Computed values

NbCo3NiAg [Cm] (Cm order with 42% unlike pairs) was studied in optPBE-vdW, where its electronic DOS in a window of about ±0.4 eV centered on the Fermi energy equals 1.167 states/eV per atom, its spin polarisation in the vicinity of the Fermi level equals -32.26 % and its maximum atom-resolved spin moment equals 0.705 Bohr magnetons.
Within GGA-PBEsol, V2ReS3Se3 [Cm] (on the lattice of Mo2ReS3Se3) is found to have an electronic DOS in a window of about ±0.2 eV centered on the Fermi energy of 0.304 states/eV per atom, a spin polarisation in the vicinity of the Fermi level of -32.70 % and a maximum atom-resolved spin moment of 0.590 Bohr magnetons.
Ti3CoPt2Si3 [P3m1] (+2% biaxial strain in the (0001) plane, other dimensions held) was studied in OFR2, where its calculated energy gap equals 0.00 eV.
Within HSE06+D3, C3H12AlN [R3m] (at 3 GPa) is found to have a lattice parameter a of 8.664 angstrom, a c-axis length of 6.128 angstrom, a ρ of 1.114 g cm⁻³, a ⟨d_NN⟩ of 1.228 angstrom, a min. N–1NN distance of 1.465 angstrom and a longest N–neighbour distance in the first coordination sphere of 1.465 angstrom.